- transition state for the gas-phase protolysis reaction BCl2CH3 + HCl → BCl3 + CH4, on the singlet potential energy surface: ωB97X-D3(BJ) d(B–C) of the breaking bond 1.72 Å, Mayer bond order for the B-C bond being cleaved 0.81, d(H–Cl) of the breaking bond 1.54 Å, Mayer bond order for the H-Cl bond being cleaved 0.46, B···Cl separation in the nascent bond 2.10 Å, Mayer's bond order for the nascent boron-chlorine bond 0.68
- molybdenum (Mo) in Im-3m, No. 229, B-C pair (interstitial B and interstitial C), supercell with 108 lattice sites: DFT (r2SCAN) B–C interatomic distance (most energetically favourable geometry identified) 2.87 Å
- entrance-channel complex of the gas-phase GaH2(C2H5) + BH3 → GaH3 + BH2CH2CH3 exchange reaction, calculated as a singlet: ωB97X-D3(BJ) distance between the B and C atoms that become bonded in the reaction 3.53 Å, Mayer bond order of the B–C bond formed in the reaction 0.00